Computed values

MgCd2HgSe4 in I-42m, +2.4% biaxial strain in the (001) plane, other dimensions held / LDA / strain energy 10.61 meV/atom / mean in-plane stress σ∥ (positive = tensile) 2.452 GPa
rhombohedral barium titanium oxide in R3m, +1.6% biaxial strain in the (11-20) plane / LDA / strain energy 5.615 meV/atom / mean in-plane stress σ∥ (positive = tensile) 4.501 GPa
CdI2-type nickel(IV) oxide, +1.6% uniaxial strain along [1-100], other dimensions held / SevenNet-0+D3(BJ) (machine-learned potential) / strain energy 2.204 meV/atom / uniaxial stress (tension positive) 4.409 GPa
B3 beryllium selenide, +0.8% biaxial strain in the (110) plane / r²SCAN / strain energy 1.200 meV/atom / mean in-plane stress σ∥ (positive = tensile) 1.445 GPa
Al2BP3 in P3m1, +2% uniaxial strain along [0001] / WC / strain energy 4.538 meV/atom / uniaxial stress (tension positive) 4.156 GPa
cinnabar (HgS) in P3221, -4.5% biaxial strain in the (10-10) plane / rev-vdW-DF2 / strain energy 15.11 meV/atom / mean in-plane stress σ∥ (positive = tensile) -2.357 GPa
scheelite yttrium orthoniobate, +0.8% biaxial strain in the (001) plane / PET-OMAD-S (machine-learned potential) / strain energy 1.559 meV/atom / mean in-plane stress σ∥ (positive = tensile) 2.533 GPa
BeZn4S5 in I-4m2, +1.2% biaxial strain in the (001) plane / PBEsol / strain energy 1.654 meV/atom / mean in-plane stress σ∥ (positive = tensile) 1.203 GPa
cristobalite-type PNO in I212121, -1.6% uniaxial strain along [100] / PBEsol+D3(BJ) / strain energy 0.906 meV/atom / uniaxial stress (tension positive) -1.415 GPa
In2Al2P3Sb in R3m, -1% biaxial strain in the (11-20) plane / r²SCAN+SOC / strain energy 2.229 meV/atom / mean in-plane stress σ∥ (positive = tensile) -1.427 GPa
zinc-blende ZnS in F-43m, -2% biaxial strain in the (111) plane / PBEsol / strain energy 8.391 meV/atom / mean in-plane stress σ∥ (positive = tensile) -3.372 GPa
molybdenum monophosphide in P-6m2, +2.25% shear strain between [11-20] and [1-100] / MACE-MPA-0 (machine-learned potential) / strain energy 3.077 meV/atom / τ 3.078 GPa
magnesite (MgCO3) in R-3c, -4.5% uniaxial strain along [1-100], other dimensions held / r²SCAN / strain energy 18.78 meV/atom / uniaxial stress (tension positive) -14.52 GPa
YSc2AlN4 in R-3m, -0.8% biaxial strain in the (10-10) plane / PBEsol / strain energy 1.963 meV/atom / mean in-plane stress σ∥ (positive = tensile) -3.553 GPa
RbBe2F5 in C2, +3% shear strain between [010] and [100] / r²SCAN / strain energy 0.799 meV/atom / τ 0.608 GPa
Ni2PtAg3Bi6 in R-3, +1% biaxial strain in the (0001) plane, other dimensions held / PET-OMAD-S (machine-learned potential) / strain energy 2.360 meV/atom / mean in-plane stress σ∥ (positive = tensile) 1.632 GPa